DFT-r2SCAN gives a Ga atom (bonded to 4 O; 3.72 Å from the defect) at an O vacancy (charge +2; the missing O was bonded to 1 Ga and 3 Zn; nearest metals Zn at 2.3 Å, Zn at 2.4 Å, Zn at 2.7 Å, Ga at 3.0 Å and Ga at 3.5 Å) in amorphous gallium-zinc oxide (1:2 Ga:Zn) (remark: not checked against measurements; a learned potential made the glass; without the cell's charged background, about 0.2 eV higher per unit of positive charge; with the core hole its sign may differ) an initial-state Ga 1s binding-energy shift (relative to its element's mean in the defect-free film) of -0.13 eV and an initial-state Ga 1s binding-energy shift (relative to the same atom without the defect) of -0.12 eV.
DFT-HSE06 predicts that Ba on Hf's site next to W on Hf's site in monoclinic HfO2 (P21/c) (charge -1, spin 1/2, about C1 symmetry, nucleus: O with 1 W at 1.92 Å and 2 Hf at 2.09 to 2.19 Å, 1.92 Å from the atom with the most spin) has a principal ¹⁷O hyperfine value (smallest in size) of 5.77 MHz, a principal ¹⁷O hyperfine value (middle in size) of 6.46 MHz, a principal ¹⁷O hyperfine value (largest in size) of -22.4 MHz and a core-polarization part of the isotropic ¹⁷O hyperfine coupling of 5.29 MHz.
harmonic transition-state theory on optB88-vdW//rev-vdW-DF2 predicts that the reaction Ni(CH3CH(CH2)CH3)Cl* → Ni(CH3C(CH2)CH3)Cl* + H* on Al-terminated NiAl(100) (remark: the same calculation in rev-vdW-DF2 missed its lab check on barriers; a bond is so stretched that an adsorbate may be little more than its pieces; the barrier may be too low, as DFT didn't follow the whole path) has a log10 of the backward rate constant in s⁻¹ (300 °C, per site at unit coverages) of 6.0.
RPBE//r2SCAN+rVV10 predicts that the reaction O-AlEt2* + OH → O-AlEt(OH)* + Et (ligand's substitution by a radical; following O-H* + AlEt3 → O-AlEt2* + C2H6; the grafted Al is bonded to one O and one OH of the surface) on α-cristobalite SiO<sub>2</sub>(101) with single silanols (one OH per surface Si) at 4.9 per nm² (surface cell area 1.63 nm²) (remark: not checked against measurements; the surface has already gained unpaired spins) has an adsorption energy before reaction (negative if bound) of -2.63 eV.
ωB97M-V/SMD//B3LYP-D4 predicts that the aqueous cleavage of the Si-O bond of SiF-O at a corner of the cube Si8O12, whose other corners bear H (a cluster model of SiO2) by acid hydrolysis with H3O⁺ (3 further explicit waters, etchant at 1 mol/L, associative path) (remark: this method missed its lab check; probably too high, as the hydronium must stay beside the bond) has a Gibbs energy of the reactant complex relative to the separated reactants (25 °C) of 42.5 kJ/mol, a Gibbs energy of the first transition state relative to the separated reactants (Si-O forms, 25 °C) of 102.8 kJ/mol, a Gibbs energy of the intermediate relative to the separated reactants (adduct, 25 °C) of 99.5 kJ/mol, a Gibbs energy of the second transition state relative to the separated reactants (Si-O breaks and 2 H transfers, 25 °C) of 107.1 kJ/mol and a Gibbs energy of the product complex relative to the separated reactants (25 °C) of 48.4 kJ/mol.
detailed balance with unit sticking on rev-vdW-DF2 predicts that cyclo[C(CH3)(SiI3)CHCHCHCH] adsorbed on Si-terminated HfSi(210) (axes b < c < a) (remark: this method missed its lab check on binding energies; an adsorbate has partly split; some starts fell apart, so it may be short-lived) has a log10 of the desorption rate constant in s⁻¹ (200 °C) of -7.5, a log10 of the desorption rate constant in s⁻¹ (300 °C) of -3.0 and a log10 of the desorption rate constant in s⁻¹ (400 °C) of 0.2.
DFT-r2SCAN gives the Si–vacancy complex (Si<sub>In</sub>–V<sub>In</sub>) in zinc-blende InP (F-43m) (most stable geometry for each charge state) a relaxation volume (charge -2, Fermi level at the valence band top) of -37.5 Å³, a relaxation volume (charge -2, Fermi level at the conduction band bottom) of -64.8 Å³, a slope of the formation energy with tensile biaxial strain in the (001) plane (charge -2, Fermi level at the valence band top, minimum over orientations) of 117 meV/%, a slope of the formation energy with tensile biaxial strain in the (001) plane (charge -2, Fermi level at the valence band top, maximum over orientations) of 159 meV/%, a slope of the formation energy with tensile strain under uniaxial stress along [110] (charge -2, Fermi level at the valence band top, minimum over orientations) of 45 meV/% and a slope of the formation energy with tensile strain under uniaxial stress along [110] (charge -2, Fermi level at the valence band top, maximum over orientations) of 79 meV/%.
DD-r2SCAN gives the Na–H complex (Na<sub>Zn</sub>–H<sub>i</sub>) in zinc-blende ZnS (most stable geometry for each charge state) (remark: the pair may not be bound; not checked against measurements) a transition level above valence band (0/-2) of 3.02 eV, a pressure coefficient of the transition level's height above the valence band (0/-2) of 2 meV/GPa and a pressure coefficient of the transition level's depth below the conduction band (0/-2) of 59 meV/GPa.
LDA on r2SCAN+rVV10 geometries predicts that the (010) 180° DW in polar Pca21-phase ZrO<sub>2</sub> (locally Pbca wall with reversed tetragonal pattern and polar layers in register, biaxial strain +2% across the polar axis) (remark: not checked against measurements) has a wall energy of 4.1 mJ/m².
DFT-r2SCAN gives a C interstitial defect in cubic BP (charge state q = 0) a distance from C to B (the nearest B) of 1.44 Å, a stretching force constant between C and B (the nearest B) of 32.5 eV/Å², a distance from C to P (the 2 nearest P) of 1.71 Å and a stretching force constant between C and P (the 2 nearest P) of 21.5 eV/Å².
DFT-r2SCAN gives an B atom dissolved interstitially in amorphous Ti<sub>47</sub>N<sub>33</sub>O<sub>20</sub> (seeded in the largest open-volume sites and relaxed, site-averaged) (remark: a learned potential made the glass) a Bader charge of B (at the easiest hop's saddle) of 0.62 e, a Bader volume of B (at the easiest hop's saddle) of 8.9 Å³, a magnetic moment of B (at the easiest hop's saddle) of 0 μB and a distance from B to its nearest atom (at the easiest hop's saddle) of 1.38 Å.
DD-r2SCAN predicts that Au on Si's site next to B on Si's site in diamond cubic Si (Fd-3m) (net spin 1 μB at charge +1 and 2 μB at charge 0) (remark: the spin is unsure; such values missed their lab check) has a vertical emission energy if radiative (electron capture at charge +1) of 0.83 eV, a vertical photoionization energy (electron release from charge 0) of 0.98 eV, a vertical emission energy if radiative (hole capture at charge 0) of 0.17 eV and a vertical photoionization energy (hole release from charge +1) of 0.32 eV.
LAK on r2SCAN geometries gives an O atom (bonded to 3 In and 1 Ga; to 2 In and 1 Ga without the defect; 2.51 Å from the defect) at an O vacancy with one H 6.8 Å away (charge +1; as H on metal; the missing O was bonded to 2 In, 1 Ga and 1 Zn; the metals nearest to the vacant site are Zn at 1.9 Å, In at 1.9 Å, Ga at 2.3 Å, In at 2.5 Å and In at 3.4 Å) in amorphous multicomponent oxide with In, Ga and Zn cations in a mole ratio of 3:2:1 (remark: such values missed their lab check; a learned potential made the glass; includes a lasting rearrangement of the glass) a quadrupole coupling C_Q of ¹⁷O of 0.97 MHz.
DFT-r2SCAN gives an In atom (neighbours O at 2.12, 2.14, 2.15 and 2.23 Å; H at 1.80 Å; nearest metal In at 3.24 Å; 1.8 Å from the defect) at an O vacancy holding two H (charge 0; as two H on metals; the missing O was bonded to 2 In and 2 Ga; nearest metals Ga at 2.2 Å, Ga at 2.2 Å, In at 2.3 Å, In at 2.8 Å and In at 3.4 Å) in amorphous indium-gallium oxide (1:1 In:Ga) (remark: such values missed their lab check, which had only other elements; a learned potential made the glass) a quadrupole coupling C_Q of ¹¹⁵In of 267 MHz and a field-gradient asymmetry η of 0.81.
HSE06 ΔSCF on r2SCAN+rVV10 geometries predicts that a surface Mg atom (bonded to 5 O, and to Cl of the adsorbate; 0.1 Å above the adsorbate-free surface's top heavy atom; one of 2 alike) beside the adsorbed product of the step Si2Cl6 → SiCl3* + SiCl3* (SiCl3 = trichlorosilyl) on clean MgO(100) surface (adsorbed at an areal density of 0.71/nm²) (remark: its lab check passed, but had no case like this; its calibration, in a metal, may not carry over; the product may have lower forms) has a core-level Mg 2p3/2 binding energy (from the vacuum level of the adsorbate-free surface, calibrated to one measured line) of 53.74 eV.
HSE06 + transition-state theory with a kT/h prefactor predicts that a Ga dangling bond (backed by three N) near the interface of HfO2 on GaN(0001) (0.7 Å into the GaN from interface 1, the Ga face, (0001), of GaN against HfO2, total charge 0, reaction: Ga• + HF → Ga-F + H) (remark: one path at one site in one model; the released atom ends up bonded, not free; not checked against measurements) has a log10 of the zero-point-corrected forward rate per second (at 125 °C) of 4.8 and a log10 of the zero-point-corrected forward rate per second (at 400 °C) of 8.4.